DFT results

formula, symmetry, case, functional, "nearest-neighbour distance of Be in the bulk, charge state -1 [Å]", "Lowdin charge of Be, bulk defect in charge state -1 [e]"
InP (indium(III) phosphide), F-43m, "Be substituting for In at an undissociated screw dislocation, Burgers vector 1/2⟨110⟩, line along ⟨110⟩, core structure: glide set, reconstructed with a double period, one defect per 16.7 Å of line", r²SCAN, 2.26, 1.37